Calculated properties

Calculations on the initial uptake of bis(acetylacetonato)dioxomolybdenum after the inhibitor bis(dimethylamino)dimethylsilane (100 Pa; a layer with a one-molecule gap in each cell wherever it stays) on clean Mo(110) vs. a-Si₃N₄ bearing 4.3 NH₂/nm² and 4.3 NH/nm² (partial pressure of the precursor: 10 Pa) with transition-state theory on r2SCAN+rVV10 (no better than guessing on published processes) (remark: this method missed its lab check on sticking probabilities; first steps on ideal surfaces, not a film's selectivity; one patch of a glass that a learned potential made; the slab has a lower form; this approach missed its lab check on selectivity; uptake on Mo(110) may be too high; uptake on Si3N4 may be too low) yield a log10 of the uptake rate on Mo(110) over that on Si3N4 (150 °C) of 1.2, a log10 of the uptake rate on Mo(110) over that on Si3N4 (250 °C) of 2.2 and a log10 of the uptake rate on Mo(110) over that on Si3N4 (350 °C) of 3.0.